Simulation summary

Within GGA-PBEsol, the band of the N-H stretch of weakly hydrogen-bonded NH bonded to three Ga (6 modes per cell) on (NH₂ + H)/GaN(101̄0) at full coverage (one NH₂ atop each surface Ga, one H atop each surface N) (1.0 nm² cell) (remark: not checked against measurements; rough, from few k-points) is found to have an infrared intensity (per cell, summed over both in-plane directions) of 1500 km/mol.
gaseous CH2CN (name: cyanomethyl radical) was studied in ωB97M-V//ωB97X-D3(BJ), where its C 2p share of the orbital emptied by vertical ionization equals 68 %, its N 2p share of the orbital emptied by vertical ionization equals 31 % and its root-mean-square radius of the orbital emptied by vertical ionization equals 1.6 Å.
SiF* → F* + Si* on Rh(111) was studied in rev-vdW-DF2, where its F-Si distance in the transition state (breaking bond) equals 2.54 Å, its magnitude of the transition state's imaginary frequency (rigid slab) equals 118 cm-1, its net Bader charge on the adsorbate in the transition state equals 0.29 e and its zero-point correction to the forward barrier equals -0.04 eV.
Tricarbonyl(trimethylenemethane)ruthenium adsorbed on a full inhibitor layer of (dimethylamino)trimethylsilane (bound by SiMe3(NMe2) + H* → SiC3H9* + C2H7N; 2.0 per nm²) on β-Si3N4(0001) with 6.0 OH and 6.0 NH per nm² (1.50 nm² cell, gas at 10 Pa) was studied in transition-state theory on rev-vdW-DF2//r2SCAN+rVV10 (remark: not checked against measurements; the slab has a lower form; with estimated vibrations), where its log10 of the equilibrium fractional coverage by the intact molecule, ignoring reactions (250 °C) equals -11.0.
An inhibitor layer of bis(dimethylamino)dimethylsilane (bound by SiMe2(NMe2)2 + H* → SiC4H12N* + C2H7N) on methylated amorphous SiO₂ as a model for SiOCH, with 2.8 Si–CH₃ nm⁻² and 1.4 OH nm⁻² (1.45 nm² cell) was studied in HSE06-D3(BJ)//r2SCAN+rVV10 (remark: r2SCAN+rVV10 missed its lab check on layers' densities and losses; another form might fill its gaps; one patch of a glass that a learned potential made; the slab may have a lower form), where its saturation coverage (until sites run out or further molecules gain over 0.5 eV less than the first) equals 0.7 molecules per nm².
Within DD-PBE0 on HSE06 geometries, an Ir interstitial (Irᵢ) in elemental silicon-I (charge 0, spin 1/2, about Cs symmetry, nucleus: Si with 4 Si at 2.33 to 2.52 Å and 1 Ir at 2.44 Å, 3.96 Å from the atom with the most spin, mean of 2 alike) (remark: the isotropic part lacks core polarization) is found to have an isotropic ²⁹Si hyperfine coupling a of 3.76 MHz and an axial ²⁹Si hyperfine coupling b (A∥ = a + 2b) of -2.75 MHz.
an isolated slab of 8 cation layers cleaved from bulk Fm-3m fluorite CeO₂ parallel to (110) (with 6 H2O taken up on each face per 42 Å² cell) was studied in r2SCAN+rVV10 (remark: not checked against measurements), where its energy relative to the bulk cubic (fluorite, Fm-3m) phase and free H2O at 0 K equals -264.8 meV per cation.
the gas-phase reaction Ru(CH2CHCH2)2(cod) → Ru(cyclo[CH2CH2CHCHCH2CHCHCH])(CH2CHCH2) + CH3CHCH2 (cod: 1,5-cyclooctadiene) was studied in optB88-vdW//PBE0-D3(BJ) (remark: the same calculation in ωB97M-V missed its lab check on main-group barriers), where its activation enthalpy at 298 K (one step) equals 236.9 kJ/mol.
Within rev-vdW-DF2, ZnF adsorbed on Ir(111) is found to have a net Bader charge on the adsorbate of 0.16 e, a work function change on adsorption (one adsorbate per 1.03 nm²) of 0.86 eV and a highest harmonic wavenumber of the adsorbate of 631 cm-1.
a free-standing (001) film of 12 cation layers cut from polar orthorhombic (Pca21) HfO2 (polar axis c, 1×2 cell, with 1 × (O²⁻ added on the positive face and O²⁻ taken off on the negative face) per 52 Å² cell) was studied in one-shot HSE06 on r2SCAN+rVV10 orbitals and geometries (remark: not checked against measurements), where its surface energy (mean of both faces) equals 1.90 J/m², its energy relative to the bulk monoclinic (P21/c) phase equals 330.1 meV per cation and its energy of the crystal that it was cut from relative to the bulk monoclinic (P21/c) phase equals 71.9 meV per cation.
Within r2SCAN+rVV10//rev-vdW-DF2, H transfer from adsorbed CH₃NCH₂ to the Si/Ti-terminated C54-TiSi₂(131) surface (unit cell with a < b < c) to give CH₃NCH* and H* (remark: not checked against measurements) is found to have a reaction energy (each species adsorbed separately) of 0.14 eV.
The reaction CoCp2 → Co(C5H5)* + C5H5* (CoCp2 = bis(cyclopentadienyl)cobalt) at a full inhibitor layer of bis(dimethylamino)dimethylsilane (bound by SiMe2(NMe2)2 → SiC6H17N2* + ½ H2; 0.7 per nm²) on Co(0001) (clean surface) (1.47 nm² cell, gas at 10 Pa) was studied in transition-state theory on r2SCAN+rVV10 (remark: not checked against measurements; from a constrained structure, not a true saddle; the inhibitors move aside, over an unknown barrier; with estimated vibrations), where its log10 of the prefactor of the reaction from the adsorbed state in s⁻¹ (250 °C) equals 11.2 and its log10 of the rate constant of the reaction from the adsorbed state in s⁻¹ (250 °C) equals 3.9.